Calculated properties

DFT (PBEsol) run on monoclinic WTeMo2O12 in Cm finished: CBM effective mass = 0.58 mₑ
PBE+D3(BJ) run on Mg3Ag2Se4 in P-43m finished: CBM effective mass = 0.10 mₑ